formula, system, theory, remark, result
aminated m-HfO₂(001) (3.8 μ-NH₂ and 3.8 μ-OH per nm²), "reaction N-H* + RuO4 → N-RuO3(OH)* (with one of the surface's N pulled off it and onto the Ru in the product's settled form), 1.06 nm² supercell, gas pressure 10 Pa", transition-state theory on rev-vdW-DF2//r2SCAN+rVV10, this method missed its lab check on sticking probabilities; the slab has a lower form, log10 of the reverse rate constant in s⁻¹ at 250 °C -1.0
amorphous SiO₂ surface bearing 4.1 OH groups per nm², "tricarbonyl(trimethylenemethane)ruthenium adsorbed on a full inhibitor layer of (dimethylamino)dimethyl(octyl)silane (bound by SiMe2(nOct)(NMe2) + H* → SiC10H23* + C2H7N; 2.8 per nm²), A = 1.45 nm² per cell", transition-state theory on HSE06-D3(BJ)//r2SCAN+rVV10, not checked against measurements; one patch of a glass that a learned potential made; the slab has a lower form; with estimated vibrations, "molecular desorption activation energy from the local Arrhenius slope at 250 °C 0.63 eV; lg(k_des/s⁻¹), molecular desorption, T = 150 °C 10.0; lg(k_des/s⁻¹), molecular desorption, T = 250 °C 11.5; lg(k_des/s⁻¹), molecular desorption, T = 350 °C 12.4"